| crystal | system | theory | remark | calculated zone-center band gap of the bare supercell before adding the molecule [eV] | calculated HOMO–LUMO gap of the reactant-complex cell at Γ [eV] |
|---|---|---|---|---|---|
| hydrogenated amorphous silicon carbonitride (SiCN:H) with 39% H (modelled as Si36N22C28H54) | reaction Si-N + NH3 → Si-NH2 + H-N of one molecule with one Si-N bond, at one 1.72 Å bond picked as typical, with the attacked Si bonded to 2 N and 2 C, and the leaving N to 3 Si at angles of 113° and 121° to the bond | PBE0-D3(BJ) on r2SCAN+rVV10 geometries | the glass is a bond-switching model | 5.49 | 5.47 |